crystal & space group & method & result \\
\hline
CeOCl & P4/nmm & r2SCAN+U & electron mass (in the ab plane) 1.4 m_e; electron mass (along c) 2.9 m_e \\
Na2Cr(CO3)(PO4) & P2_1/m & r2SCAN+U & formation energy -2.26 eV per atom \\
InCr(BO3)2 & R-3 & r2SCAN+U & mean Bader basin volume (In) 11.3 Å³; mean Bader basin volume (Cr) 7.7 Å³; mean Bader basin volume (B) 1.5 Å³; mean Bader basin volume (O) 12.3 Å³ \\
YPo & Fm-3m & r2SCAN+rVV10 & colour CIELAB (L*) 50; colour CIELAB (a*) 27; colour CIELAB (b*) -1; colour CIELAB (C*) 27 \\
CaEu(CN2)Cl2 & Cm & r2SCAN & volume 19.4 Å³ per atom \\
SrNi4GeP2 & P4/mmm & r2SCAN & states at the Fermi level per eV per atom of its element (Sr 4d) 0.22; states at the Fermi level per eV per atom of its element (Ni 3d) 0.80; states at the Fermi level per eV per atom of its element (Ge 4s) 0.068; states at the Fermi level per eV per atom of its element (Ge 4p) 0.35; states at the Fermi level per eV per atom of its element (P 3p) 0.52 \\
KPbBiSe3 & P21/m & r2SCAN+rVV10 & electron effective mass 0.24 electron masses \\
Sc5Sn2Bi & I4/mcm & r2SCAN & magnetisation 0.14 T; spin polarisation at Fermi level 65 % \\
Sr3In2(PO4)4 & P2_1/c & HSE06 & computed least direct gap 5.90 eV; computed band gap with spin-orbit coupling 5.90 eV \\
CaScPu2O8 & Pmmn & HSE06 & computed least direct gap 2.66 eV \\
Cs3KOBr2 & Immm & HSE06 & computed least direct gap 1.83 eV; computed band gap with spin-orbit coupling 1.83 eV \\
URuB4 & Cmmm & r2SCAN & states at the Fermi level 0.51 per eV per atom \\